DFT results

Within r²SCAN+U, the (10-14) surface of FeIn(BO3)2 (space group R-3) is found to have a surface energy of 0.88 J/m².
In experiments on Rb2O (Fm-3m), the cohesive energy is 179.8 kcal/mol (experimental atomization energy per formula unit). Within diffusion Monte Carlo on cohesion (with LDA's fixed nodes), antifluorite Rb2O is found to have a cohesive energy by diffusion Monte Carlo of 2.55 eV per atom.